DFT results

DFT-LDA gives Cd4Mg2S4TeSe (#8) (remark: doubtful: it includes the strain energy of another functional's geometry) an enthalpy of mixing ΔH_mix from the P3m1 end members MgCd2S2Te and MgCd2S2Se of 1.793 meV per atom.